DFT results

Al3BC [P6_3/mmc] by r2SCAN+rVV10 -> density-of-states mass of the electrons 0.66 mₑ, electron mass in the lightest direction 0.22 mₑ, electron mass in the heaviest direction 0.46 mₑ, electrons' distance to the next band at their edge 0.35 eV, density-of-states mass of the holes 1.32 mₑ, hole mass in the lightest direction 0.40 mₑ
Tl4Nb2O7 [P-3m1] by r2SCAN -> density-of-states mass of the electrons 0.76 mₑ, electron mass in the lightest direction 0.43 mₑ, electron mass in the heaviest direction 0.63 mₑ, electrons' distance to the next band at their edge 1.15 eV, density-of-states mass of the holes 0.72 mₑ, hole mass in the lightest direction 0.65 mₑ
KAgO [Cmme] by r2SCAN -> density-of-states mass of the electrons 1.497 mₑ, electron mass in the lightest direction 0.582 mₑ, electron mass in the heaviest direction 2.074 mₑ, electrons' distance to the next band at their edge 1.26 eV, density-of-states mass of the holes 1.361 mₑ, hole mass in the lightest direction 0.488 mₑ
Bi2GeO5 [Cmc2_1] by r2SCAN -> density-of-states mass of the electrons 0.62 mₑ, electron mass in the lightest direction 0.41 mₑ, electron mass in the heaviest direction 1.57 mₑ, electrons' distance to the next band at their edge 1.19 eV, density-of-states mass of the holes 2.77 mₑ, hole mass in the lightest direction 0.89 mₑ
KMnP [P4/nmm] by r2SCAN -> density-of-states mass of the electrons 3.75 mₑ, electron mass in the lightest direction 1.47 mₑ, electron mass in the heaviest direction 1.60 mₑ, electrons' distance to the next band at their edge 0.00 eV, density-of-states mass of the holes 3.02 mₑ, hole mass in the lightest direction 0.57 mₑ
mercurous molybdate [P2/c] by r2SCAN+D4 -> density-of-states mass of the electrons 0.80 mₑ, electrons' least distance to the next band, among the states near their edge 0.87 eV, electron mass in the lightest direction 0.53 mₑ, electron mass in the heaviest direction 1.42 mₑ, electrons' distance to the next band at their edge 1.00 eV, density-of-states mass of the holes 1.22 mₑ
Cs2PbHgBr6 [Fm-3m] by r2SCAN+rVV10 -> density-of-states mass of the electrons 0.59 mₑ, electron mass in the lightest direction 0.24 mₑ, electron mass in the heaviest direction 0.24 mₑ, electrons' distance to the next band at their edge 3.84 eV, density-of-states mass of the holes 1.43 mₑ, hole mass in the lightest direction 0.45 mₑ
strontium hydroxide [P-3m1] by r2SCAN+rVV10 -> density-of-states mass of the electrons 0.47 mₑ, electron mass in the lightest direction 0.46 mₑ, electron mass in the heaviest direction 0.51 mₑ, electrons' distance to the next band at their edge 3.67 eV, density-of-states mass of the holes 3.96 mₑ, hole mass in the lightest direction 1.85 mₑ
IrTe6I3 [R-3c] by r2SCAN+D4 -> density-of-states mass of the electrons 0.71 mₑ, electrons' least distance to the next band, among the states near their edge 0.36 eV, electron mass in the lightest direction 0.17 mₑ, electron mass in the heaviest direction 0.49 mₑ, electrons' distance to the next band at their edge 0.61 eV, density-of-states mass of the holes 2.29 mₑ
LiBaSb [P-6m2] by r2SCAN+rVV10 -> density-of-states mass of the electrons 1.24 mₑ, electron mass in the lightest direction 0.37 mₑ, electron mass in the heaviest direction 1.01 mₑ, electrons' distance to the next band at their edge 0.19 eV, density-of-states mass of the holes 0.64 mₑ, hole mass in the lightest direction 0.13 mₑ
silver(II) oxide [P2_1/c] by r2SCAN -> density-of-states mass of the electrons 1.99 mₑ, electron mass in the lightest direction 0.29 mₑ, electron mass in the heaviest direction 1.60 mₑ, electrons' distance to the next band at their edge 0.90 eV, density-of-states mass of the holes 3.35 mₑ, hole mass in the lightest direction 1.05 mₑ
cesium calcium iodide [Cmcm] by r2SCAN+rVV10 -> density-of-states mass of the electrons 0.76 mₑ, electron mass in the lightest direction 0.36 mₑ, electron mass in the heaviest direction 1.67 mₑ, electrons' distance to the next band at their edge 0.31 eV, density-of-states mass of the holes 1.59 mₑ, hole mass in the lightest direction 0.78 mₑ
CaIn2Te4 [I-42m] by r2SCAN+rVV10 -> density-of-states mass of the electrons 0.17 mₑ, electron mass in the lightest direction 0.17 mₑ, electron mass in the heaviest direction 0.21 mₑ, electrons' distance to the next band at their edge 1.25 eV, density-of-states mass of the holes 5.27 mₑ, hole mass in the lightest direction 1.10 mₑ
BeThN2 [I-42d] by r2SCAN+rVV10 -> density-of-states mass of the electrons 2.78 mₑ, electron mass in the lightest direction 0.83 mₑ, electron mass in the heaviest direction 0.86 mₑ, electrons' distance to the next band at their edge 1.12 eV, density-of-states mass of the holes 1.63 mₑ, hole mass in the lightest direction 0.50 mₑ
beta-lead(II) oxide [Pbcm] by r2SCAN -> density-of-states mass of the electrons 1.04 mₑ, electron mass in the lightest direction 0.29 mₑ, electron mass in the heaviest direction 0.51 mₑ, electrons' distance to the next band at their edge 0.06 eV, density-of-states mass of the holes 4.68 mₑ, hole mass in the lightest direction 1.73 mₑ
Ba2HfO4 [I4/mmm] by r2SCAN -> density-of-states mass of the electrons 0.56 mₑ, electron mass in the lightest direction 0.49 mₑ, electron mass in the heaviest direction 0.78 mₑ, electrons' distance to the next band at their edge 0.26 eV, density-of-states mass of the holes 4.96 mₑ, hole mass in the lightest direction 0.94 mₑ
TlCrSnS4 [Pm] by r2SCAN+rVV10 -> density-of-states mass of the electrons 0.69 mₑ, electron mass in the lightest direction 0.43 mₑ, electron mass in the heaviest direction 1.49 mₑ, electrons' distance to the next band at their edge 1.22 eV, density-of-states mass of the holes 1.84 mₑ, hole mass in the lightest direction 0.51 mₑ
Tl3BS3 [P21/m] by r2SCAN+rVV10 -> density-of-states mass of the electrons 0.63 mₑ, electron mass in the lightest direction 0.21 mₑ, electron mass in the heaviest direction 1.04 mₑ, electrons' distance to the next band at their edge 0.87 eV, density-of-states mass of the holes 1.10 mₑ, hole mass in the lightest direction 0.41 mₑ
InSn2IBr4 [I4/mcm] by r2SCAN+rVV10 -> density-of-states mass of the electrons 0.93 mₑ, electron mass in the lightest direction 0.18 mₑ, electrons' distance to the next band at their edge 1.34 eV, density-of-states mass of the holes 1.45 mₑ, hole mass in the lightest direction 0.48 mₑ, hole mass in the heaviest direction 1.20 mₑ
Tl2HgGeS4 [I-42m] by r2SCAN -> density-of-states mass of the electrons 0.60 mₑ, electron mass in the lightest direction 0.31 mₑ, electron mass in the heaviest direction 0.85 mₑ, electrons' distance to the next band at their edge 1.35 eV, density-of-states mass of the holes 1.29 mₑ, hole mass in the lightest direction 0.70 mₑ
germanium dibromide [P-3m1] by r2SCAN+D4 -> density-of-states mass of the electrons 0.50 mₑ, electrons' least distance to the next band, among the states near their edge 1.04 eV, electron mass in the lightest direction 0.30 mₑ, electron mass in the heaviest direction 1.67 mₑ, electrons' distance to the next band at their edge 1.13 eV, density-of-states mass of the holes 7.35 mₑ
NbS2I2 [P-1] by r2SCAN+rVV10 -> density-of-states mass of the electrons 2.07 mₑ, electron mass in the lightest direction 0.72 mₑ, electron mass in the heaviest direction 10.64 mₑ, electrons' distance to the next band at their edge 0.61 eV, density-of-states mass of the holes 3.43 mₑ, hole mass in the lightest direction 1.33 mₑ
CaPbBr4 [P2_12_12] by r2SCAN -> density-of-states mass of the electrons 2.44 mₑ, electron mass in the lightest direction 1.10 mₑ, electron mass in the heaviest direction 1.61 mₑ, electrons' distance to the next band at their edge 0.22 eV, density-of-states mass of the holes 2.83 mₑ, hole mass in the lightest direction 1.17 mₑ
tungsten ditelluride [P-6m2] by r2SCAN -> density-of-states mass of the electrons 1.82 mₑ, electron mass in the lightest direction 0.52 mₑ, electron mass in the heaviest direction 0.63 mₑ, electrons' distance to the next band at their edge 0.90 eV, density-of-states mass of the holes 1.29 mₑ, hole mass in the lightest direction 0.49 mₑ
Ba2Cd2As3 [C2/m] by r2SCAN+rVV10 -> density-of-states mass of the electrons 0.41 mₑ, electron mass in the lightest direction 0.21 mₑ, electron mass in the heaviest direction 1.97 mₑ, electrons' distance to the next band at their edge 0.49 eV, density-of-states mass of the holes 1.10 mₑ, hole mass in the lightest direction 0.19 mₑ
AgBr [P4/nmm] by r2SCAN -> density-of-states mass of the electrons 0.26 mₑ, electron mass in the lightest direction 0.26 mₑ, electron mass in the heaviest direction 0.30 mₑ, electrons' distance to the next band at their edge 4.11 eV, density-of-states mass of the holes 1.95 mₑ, hole mass in the lightest direction 1.23 mₑ; vs observed: AgBr (Fm-3m): electron mass = 0.2875 m_e (polaron mass, extrapolated to 0 K, cyclotron resonance), hole mass = 1.1 m_e
Rb3Au3Sb2 [R-3m] by r2SCAN+rVV10 -> density-of-states mass of the electrons 0.40 mₑ, electron mass in the lightest direction 0.23 mₑ, electron mass in the heaviest direction 1.38 mₑ, electrons' distance to the next band at their edge 0.75 eV, density-of-states mass of the holes 2.76 mₑ, hole mass in the lightest direction 0.34 mₑ
ordered CuI0.5Br0.5 [P3m1] by r2SCAN+D4 -> density-of-states mass of the electrons 0.29 mₑ, electrons' least distance to the next band, among the states near their edge 2.22 eV, electron mass in the lightest direction 0.23 mₑ, electron mass in the heaviest direction 0.34 mₑ, electrons' distance to the next band at their edge 2.31 eV, density-of-states mass of the holes 4.31 mₑ
InTeBr [P2_1/c] by r2SCAN+rVV10 -> density-of-states mass of the electrons 1.34 mₑ, electron mass in the lightest direction 0.45 mₑ, electron mass in the heaviest direction 2.15 mₑ, electrons' distance to the next band at their edge 0.07 eV, density-of-states mass of the holes 1.02 mₑ, hole mass in the lightest direction 0.36 mₑ
Mg5SnSb2 [R-3m] by r2SCAN+rVV10 -> density-of-states mass of the electrons 0.49 mₑ, electron mass in the lightest direction 0.20 mₑ, electron mass in the heaviest direction 0.21 mₑ, electrons' distance to the next band at their edge 0.89 eV, density-of-states mass of the holes 1.21 mₑ, hole mass in the lightest direction 0.51 mₑ
rubidium oxide [P-3m1] by r2SCAN -> density-of-states mass of the electrons 0.38 mₑ, electron mass in the lightest direction 0.38 mₑ, electron mass in the heaviest direction 0.41 mₑ, electrons' distance to the next band at their edge 3.76 eV, density-of-states mass of the holes 17.33 mₑ, hole mass in the lightest direction 4.92 mₑ
Ba2TiSnO6 [Fm-3m] by r2SCAN+rVV10 -> density-of-states mass of the electrons 9.57 mₑ, electron mass in the lightest direction 3.58 mₑ, electron mass in the heaviest direction 3.58 mₑ, electrons' distance to the next band at their edge 0.08 eV, density-of-states mass of the holes 6.45 mₑ, hole mass in the lightest direction 1.90 mₑ